Formula & Space group & System & Method & Result & experimental value \\
\hline
Cu16FeS8Se24Sn8Zn7 & P1 & - & r2SCAN meta-GGA & ΔE_f -0.48 eV per atom & - \\
Ag2BeS4Sn(103) surface & I-42m & - & r2SCAN+rVV10 & surface energy 0.66 J/m^2 & - \\
tetragonal Mg2O4Ti & - & - & HSE06 hybrid DFT & static dielectric constant ε_0 14.5 & Mg2O4Ti (phase not stated): static permittivity = 14 (ceramic, approximate value) \\
BaSrGdBiO6 & P-1 & neutral Gd vacancy & r2SCAN meta-GGA & total magnetic moment change ΔM upon vacancy formation 8 μB & - \\
AgBiPd2 & Fm-3m & - & r2SCAN+rVV10 & modulus of rigidity 26 GPa; elastic modulus 73 GPa & - \\
Ba4Pd3(110) surface & I-43d & - & r2SCAN meta-GGA & surface energy 0.53 J/m^2 & - \\
Fe6Ga(01-15) surface & R-3m & - & r2SCAN meta-GGA & workfunction 3.84 eV & - \\
Hf4N8Sc3 & C2/m & - & r2SCAN+rVV10 & elongation of the Wulff polyhedron 1.03; flatness of the crystal's equilibrium form 1.01; mean specific surface energy of the Wulff polyhedron 1.637 J/m^2; 5 nm particle formation energy -1.849 eV per atom; Wadell sphericity of the Wulff polyhedron 0.81 & - \\
Mg7N6Si & Ibam & - & r2SCAN meta-GGA & mean atomic volume 11.3 Å3/atom & - \\
Dy2Ge3Pt9 & C2/c & - & r2SCAN meta-GGA & modulus of rigidity 45 GPa; elastic modulus 126 GPa & - \\
Ba2Bi2O5 & P21/c & - & r2SCAN+rVV10 & mean atomic volume 18.4 Å3/atom & - \\
Ag24PdSn7 & Imm2 & - & r2SCAN meta-GGA & ΔE_f 0.01 eV per atom & - \\
AlAu2GeLa & P4/nmm & - & r2SCAN meta-GGA & density 10.11 g cm⁻³; formation energy with respect to competing phases -26 meV per atom; atomisation energy per atom 4.42 eV per atom; total density of states (TDOS) at E_F 0.34 per eV per atom & - \\
elpasolite Cs2F6NaY & Fm-3m & - & an optimally tuned hybrid with spin-orbit coupling & theoretical VBM–CBM gap 12.10 eV & - \\
LuSc2 & Cmcm & - & r2SCAN+rVV10 & bulk modulus B 55 GPa & - \\
Dy3Nd(0001) surface & P63/mmc & - & r2SCAN+rVV10 & workfunction 3.58 eV & - \\